At the HISS level, aluminum incorporated on the carbon sublattice (AlC) in 4H-SiC (on the quasi-cubic site of C, net spin 0 μB at charge +5 and 1 μB at charge +4) (remark: it has rearranged away from the named sites; an unsure charge correction; such values missed their lab check) shows a vertical PL energy, conduction band electron captured by the defect at q = +5 of 2.91 eV and a vertical photoionization energy for hole emission from charge state +5 of 0.77 eV.

At the HISS level, ruthenium incorporated on the indium sublattice (RuIn) in bixbyite In2O3 (on the In site with 6 O neighbours at a mean 2.18 Å, net spin 2 μB at charge +1 and 1 μB at charge 0) (remark: the host also self-traps holes; such values missed their lab check) shows a vertical photoluminescence energy for hole capture at charge 0 of 1.93 eV.